First-principles data

crystal & case & method & remark & result \\
\hline
amorphous SiO2 with 4.1 OH/nm² & reaction [C4H12NSi]* + Mo(CO)6 → [C4H12NSi]Mo(CO)5* + CO at a full inhibitor layer of bis(dimethylamino)dimethylsilane (bound by SiMe2(NMe2)2 + H* → SiC4H12N* + C2H7N; 2.1 per nm²), 1.45 nm² cell, gas at 10 Pa & transition-state theory on HSE06-D3(BJ)//r²SCAN+rVV10 & not checked against measurements; one patch of a glass that a learned potential made; the slab has a lower form; with estimated vibrations & log10[k(250 °C)/s⁻¹] for the adsorbed precursor state reacting -4.0 \\
(010)-oriented monoclinic HfO2 between two (001)-oriented TiN electrodes with O added at an areal density of 3.7 nm⁻² & Hf atom (bonded to 5 O at 1.97 to 2.29 Å and 1 F at 2.10 Å; bonded to the added F; 3.0 Å into the monoclinic HfO2(010) from the electrode's outer plane) at interstitial F (2.6 Å into the monoclinic HfO2(010) from the electrode's outer plane) in a stack & r2SCAN meta-GGA & one small model of the interface; includes a wider rearrangement of the stack & hafnium net charge from Bader partitioning of the ground-state density 2.72 e; number of electrons gained by the core-ionized atom in bands within ~1 eV of EF 0.27 \\